crystal, case, theory, remark, energy (enthalpy) relative to AbA BcB stacking [meV per unit cell], interlayer spacing between the facing atomic planes [Å]
a bilayer of MoSSe (S-Mo-Se from the bottom) on MoSSe (Se-Mo-S from the bottom) in AbA AbA stacking, "under a vertical pressure of 2 GPa, sites lettered from the bottom, anions in capitals", rev-vdW-DF2, not checked against measurements; sensitive to the choice of valence shells, 148.28, 3.390
a bilayer of WSSe (Se-W-S from the bottom) on WSSe (S-W-Se from the bottom) in AbA AbA stacking, "under a vertical pressure of 4 GPa, sites lettered from the bottom, anions in capitals", optB86b-vdW, not checked against measurements; sensitive to the choice of valence shells, 186.27, 3.438